Calculated properties

| Crystal | System | Method | Remark | log10 k at 100 °C (high-pressure limit, k in cm³ molecule⁻¹ s⁻¹) | log10 k at 200 °C (high-pressure limit, k in cm³ molecule⁻¹ s⁻¹) | log10 k at 300 °C (high-pressure limit, k in cm³ molecule⁻¹ s⁻¹) | log10 k at 400 °C (high-pressure limit, k in cm³ molecule⁻¹ s⁻¹) |
|---|---|---|---|---|---|---|---|
| formation of Ta(CH2)(CH3)2Cl2 and OH from Ta(CH3)3Cl2 and a free O atom via gas-phase abstraction | - | transition-state theory with Eckart tunneling on r2SCAN-D4//ωB97X-D3(BJ) | not checked against measurements; in ωB97M-V at 300 °C it's limited by collisions, so only an upper bound; overstated, as the saddle lies below the reactants; the pair may be trapped as a complex | -9.2 | -9.2 | -9.2 | -9.1 |
| the gas-phase protolysis TaI5 + (CH3)2NNH2 → Ta(CH3N(CH3)NH)I4 + HI | - | transition-state theory with Eckart tunneling on ωB97M-V//ωB97X-D3(BJ) | this method missed its lab check on rates; overstated, as the saddle lies below the reactants | -15.0 | -15.2 | -15.2 | -15.3 |
| gas-phase ligand exchange Cu(dmap)2 + BCl3 → Cu(dmap)Cl + BCl2OCH(CH2N(CH3)2)(CH3) | dmap: 1-dimethylamino-2-propoxide | transition-state theory with Eckart tunneling on r2SCAN-D4//ωB97X-D3(BJ) | not checked against measurements; in ωB97M-V at 300 °C it's limited by collisions, so only an upper bound; overstated, as the saddle lies below the reactants | -9.6 | -9.6 | -9.5 | -9.5 |
| gas-phase protolysis Mo(CH2CHCH2)Cp(CO)2 + CH3CH(CH3)OH → Mo(CH3CH(CH3)O)Cp(CO)2 + CH3CHCH2 | - | transition-state theory with Eckart tunneling on PBE0-D3(BJ)//ωB97X-D3(BJ) | the same calculation in ωB97M-V missed its lab check on rates | -27.4 | -25.0 | -23.4 | -22.2 |
| Ti(NH2)2Cl2 + NH3 → Ti(NH2)3Cl + HCl (gas-phase protonolysis) | - | transition-state theory with Eckart tunneling on CCSD(T)//ωB97X-D3(BJ) | the same calculation in ωB97M-V missed its lab check on rates; its basis overbinds saddles with such heavy atoms, so the barrier is probably too low | -21.9 | -20.1 | -18.9 | -18.1 |
| the gas-phase ligand exchange TaH(CH3O)4 + SiH4 → TaH2(CH3O)3 + SiH3OCH3 | - | transition-state theory with Eckart tunneling on ωB97M-V//ωB97X-D3(BJ) | not checked against measurements | -19.5 | -18.4 | -17.6 | -17.0 |
| SiCl(CH3)3 + CH3 → Si(CH3)3 + CH3Cl (abstraction, gas phase) | - | transition-state theory with Eckart tunneling on r2SCAN-D4//ωB97X-D3(BJ) | - | -33.1 | -28.8 | -25.9 | -24.0 |
| SiH3OCH3 + H2 → SiH4 + CH3OH (gas-phase protonolysis) | - | transition-state theory with Eckart tunneling on r2SCAN-D4//ωB97X-D3(BJ) | the same calculation in ωB97M-V missed its lab check on rates | -39.9 | -34.1 | -30.2 | -27.4 |
| SiH3N(CH3)2 + CH3SH → SiH3SCH3 + HN(CH3)2 (gas-phase protonolysis) | - | transition-state theory with Eckart tunneling on PBE0-D3(BJ)//ωB97X-D3(BJ) | the same calculation in ωB97M-V missed its lab check on rates; part of the path wasn't followed, so the barrier may be higher | -21.8 | -20.3 | -19.3 | -18.6 |
| gas-phase ligand exchange MoHCp(CO)3 + SiH2Cl2 → MoCpCl(CO)3 + SiH3Cl | - | transition-state theory with Eckart tunneling on PBE0-D3(BJ)//ωB97X-D3(BJ) | not checked against measurements; part of the path wasn't followed, so the barrier may be higher | -37.2 | -32.5 | -29.4 | -27.3 |